Simulation summary

## MgCdSi2P4 (space group I-4)
r2SCAN+rVV10 results
lattice thermal conductivity along the a axis at room temperature from the Boltzmann transport equation with r2SCAN: 13.99 W m-1 K-1
lattice contribution to the thermal conductivity along b at room temperature (Boltzmann transport, r2SCAN meta-GGA): 13.99 W m-1 K-1
c-axis lattice thermal conductivity at room temperature from the Boltzmann transport equation with r2SCAN: 12.42 W m-1 K-1
MFP below which phonons contribute 50% of κ_lat at room temperature (r²SCAN, BTE): 278.4 nm
r2SCAN-BTE orientationally averaged lattice thermal conductivity at room temperature in the isotopically pure limit: 13.84 W m-1 K-1
fractional four-phonon contribution to the inverse lifetime of heat-carrying phonons at room temperature from Boltzmann transport theory at the r2SCAN level: 8.1 %

## Ca2SiS4 (space group Pnma)
DFT (r2SCAN) results
lattice thermal conductivity along the a axis at room temperature from the Boltzmann transport equation with r2SCAN: 2.63 W m-1 K-1
lattice contribution to the thermal conductivity along b at room temperature (Boltzmann transport, r2SCAN meta-GGA): 3.80 W m-1 K-1
c-axis lattice thermal conductivity at room temperature from the Boltzmann transport equation with r2SCAN: 5.12 W m-1 K-1
MFP below which phonons contribute 50% of κ_lat at room temperature (r²SCAN, BTE): 38.8 nm
r2SCAN-BTE orientationally averaged lattice thermal conductivity at room temperature in the isotopically pure limit: 3.93 W m-1 K-1
fractional four-phonon contribution to the inverse lifetime of heat-carrying phonons at room temperature from Boltzmann transport theory at the r2SCAN level: 7.7 %

## LiVN2 (space group Pna21)
DFT (r2SCAN) results
lattice thermal conductivity along the a axis at room temperature from the Boltzmann transport equation with r2SCAN: 13.86 W m-1 K-1
lattice contribution to the thermal conductivity along b at room temperature (Boltzmann transport, r2SCAN meta-GGA): 15.57 W m-1 K-1
c-axis lattice thermal conductivity at room temperature from the Boltzmann transport equation with r2SCAN: 14.95 W m-1 K-1
MFP below which phonons contribute 50% of κ_lat at room temperature (r²SCAN, BTE): 49.5 nm
r2SCAN-BTE orientationally averaged lattice thermal conductivity at room temperature in the isotopically pure limit: 14.94 W m-1 K-1
fractional four-phonon contribution to the inverse lifetime of heat-carrying phonons at room temperature from Boltzmann transport theory at the r2SCAN level: 6.1 %

## Na2MgSiO4 (space group Pc)
DFT (r2SCAN) results
lattice thermal conductivity along the a axis at room temperature from the Boltzmann transport equation with r2SCAN: 5.70 W m-1 K-1
lattice contribution to the thermal conductivity along b at room temperature (Boltzmann transport, r2SCAN meta-GGA): 5.00 W m-1 K-1
c-axis lattice thermal conductivity at room temperature from the Boltzmann transport equation with r2SCAN: 6.66 W m-1 K-1
MFP below which phonons contribute 50% of κ_lat at room temperature (r²SCAN, BTE): 47.4 nm
r2SCAN-BTE orientationally averaged lattice thermal conductivity at room temperature in the isotopically pure limit: 6.04 W m-1 K-1
fractional four-phonon contribution to the inverse lifetime of heat-carrying phonons at room temperature from Boltzmann transport theory at the r2SCAN level: 9.8 %